With r2SCAN+DMFT on the frontier bands at 600 K, we obtain for trigonal potassium vanadium oxide (K3V3O8) in P-3m1, #164 an instantaneous local moment √⟨m_z²⟩ from DMFT for the frontier bands of 1.99 Bohr magnetons. With r2SCAN+DMFT on the frontier bands at 600 K, we obtain for orthorhombic yttrium molybdenum oxide (YMoO3) in Pnma, #62 an instantaneous local moment √⟨m_z²⟩ from DMFT for the frontier bands of 2.96 Bohr magnetons.